| crystal | symmetry | system | theory | remark | result |
|---|---|---|---|---|---|
| SnSe2 | R-3m | same cell size and shape as ZrSe2 | DFT-LDA | - | lowest optical-branch frequency at the BZ center (negative for an imaginary mode) 109.4 cm-1 |
| BeMg2S3 | Cc | applied [010]–[001] shear of +4.5% | r²SCAN | - | lowest optical-branch frequency at the BZ center (negative for an imaginary mode) 99.21 cm-1; ⟨ε∞⟩ 4.163; direction-averaged n(0) 2.040 |
| ZrTiGe | I4/mmm | - | r²SCAN | - | density ρ 6.477 g/cc; nearest-neighbor distance averaged over all atoms 2.737 Å; lattice parameter a 3.812 Å; lattice constant c 14.94 Å; avg. NN distance at the Zr site (5 neighbors) 2.803 Å |
| Sn2In3 | P-3m1 | - | MACE-MPA-0 (machine-learned potential) | without LO-TO splitting | highest Γ-point phonon frequency 108 cm-1 |
| AuTa8 | I4/mmm | - | r²SCAN | - | electronic density of states near the Fermi level (within about 0.2 eV) 0.716 states/eV per atom |
| GaNiMn | I4mm | - | GGA-PBEsol | - | electronic density of states near the Fermi level (within about 0.2 eV) 0.718 states/eV per atom; mean Fermi velocity ⟨vF⟩ 3.040 10⁵ m/s; spin polarization near the Fermi level -11.70 %; GH 68.59 GPa; modulus of elasticity (Hill average) 179.5 GPa; single-crystal elastic constant C11 238.2 GPa |
| Ca4PCl5 | C2/m | under uniaxial strain of +2% in the [100] direction | MACE-MPA-0 (machine-learned potential) | - | mean atomic volume 29 Å³ per atom |
| ScNb2B6 | P6/mmm | - | HSEsol | - | mean atomic volume 9 Å³ per atom |